DFT results

[DFT (PBE)] MnFeNi6 [P4/mmm]: lattice parameter along the a axis = 5.027 Å, unit-cell parameter c = 3.561 Å, crystallographic density D_x = 8.542 g cm⁻³, average nearest-neighbor distance = 2.499 Å, min. Ni–1NN distance = 2.487 Å, longest Ni bond length in the first coordination shell = 2.540 Å
[DFT (PBE)] InAs, +2% (001) biaxial strain: energy relative to the unstrained structure = 4.337 meV/atom, half-trace of the in-plane stress tensor (compression negative) = 1.295 GPa
[PBE+D4] MgZn₂O₃ [P3̄m1, trigonal]: low-frequency dielectric constant = 20.8
[DFT (PBE)] Mg₂ZnPd [Fm3̄m, cubic]: crystallographic density D_x = 5.432 g cm⁻³, average nearest-neighbor distance = 2.797 Å, lattice parameter along the a axis = 6.459 Å, mean Zn-site bond distance (CN = 8) = 2.797 Å
[DFT (PBEsol)] AgMg₂GaS₄ [Pmn2₁, orthorhombic]: harmonic average of the effective mass of holes over crystal directions = 0.862 m0
[DFT (r2SCAN)] Sc₂LuAlO₆ [R3, rhombohedral]: m_e* = 1.92 m0
[TPSS] SrFe₂ZrO₆ [P4/mmm, tetragonal] (remark: doubtful: it includes the strain energy of another functional's geometry): formation energy from the elements = -2.02 eV per atom
[PET-MAD-S 1.6 (machine-learned potential)] Hf₄AlN₃ [P6₃/mmc, hexagonal]: V/N = 13.6 Å^3/atom